DFT results

Ba5Sr2 intermetallic (R-3m, #166), (11-20) surface, 10.2 Å thin film | BEEF-vdW (remark: doubtful: it includes the strain energy of another functional's geometry) | surface energy: 0.35 J/m2
tin monosulfide (SnS) (P4/nmm, #129), (001) surface, 5.7 Å thin film | HSE (remark: doubtful: it includes the strain energy of another functional's geometry) | surface energy: -0.05 J/m2
IrTe5 (iridium telluride) (C2/m, #12), (010) surface, 4.1 Å thin film | PET-OMat-S (machine-learned potential) | surface energy: 0.33 J/m2
Y2ScAu (Imm2), (010) surface, 12.7 Å film | GGA-PBEsol | surface energy: 1.07 J/m2
Au2AgCuIn intermetallic (R3m, #160), (11-20) surface, 7.4 Å thin film | PET-MAD-S 1.6 (machine-learned potential) | surface energy: 0.76 J/m2
La2PtN2 (I4/mmm), (110) surface, 10.5 Å film | HSE12+SOC (remark: doubtful: it includes the strain energy of another functional's geometry) | surface energy: 0.77 J/m2
TaCo2B4 (tantalum cobalt boride) (Immm, #71), (100) surface, 7.6 Å thin film | HSE (remark: doubtful: it includes the strain energy of another functional's geometry) | surface energy: 3.55 J/m2
FeNi2 intermetallic (P-62m, #189), (10-10) surface, 5.9 Å thin film | GGA-PBEsol | surface energy: 2.45 J/m2
Mg5In2Ga (I4/mmm), (100) surface, 4.5 Å film | HSE (remark: doubtful: it includes the strain energy of another functional's geometry) | surface energy: 0.63 J/m2
MgCu6Zn6 (P6/mmm), (10-11) surface, 11.4 Å film | PET-MAD-S 1.6 (machine-learned potential) | surface energy: 1.41 J/m2
CsI4 (cesium iodide) (P21/c, #14), (001) surface, 15.3 Å thin film | GGA-PBEsol | surface energy: 0.07 J/m2
Ca8Rh intermetallic (Fm-3m, #225), (111) surface, 12.7 Å thin film | HISS (remark: doubtful: it includes the strain energy of another functional's geometry) | surface energy: 0.40 J/m2
MnCoGa intermetallic (I4mm, #107), (110) surface, 6.3 Å thin film | r²SCAN (remark: doubtful) | surface energy: 1.57 J/m2
PtPd3 (I4/mmm), (100) surface, 7.8 Å film | EAM (force field) | surface energy: 1.81 J/m2
VW4Si3 (vanadium tungsten silicide) (I4/mcm, #140), (101) surface, 8.6 Å thin film | HSE (remark: doubtful: it includes the strain energy of another functional's geometry) | surface energy: 2.61 J/m2
Ni5As2 (nickel arsenide) (Ibam, #72), (010) surface, 11.2 Å thin film | HSE (remark: doubtful: it includes the strain energy of another functional's geometry) | surface energy: 1.60 J/m2